The reaction In(CH3)2* → InCH3* + CH3* (decomposition of an adsorbed fragment; the group's CH3 moves to a surface In atom that is bonded to its site, and its In atom bonds to a surface In atom that is bonded to its site) at two bonded surface atoms (In-CH3 and P-In(CH3)2) on otherwise bare InP(110) (A = 1.47 nm² per surface cell) was studied in r²SCAN+rVV10 (remark: the surface rearranged as it relaxed), where its R(C-In) in the transition-state geometry, new bond equals 2.43 Å, its TS distance between the two In atoms that become bonded equals 2.85 Å, its R(In-C) in the transition-state geometry, bond broken equals 2.46 Å and its lower bound on the imaginary frequency of the transition state equals 99 cm⁻¹.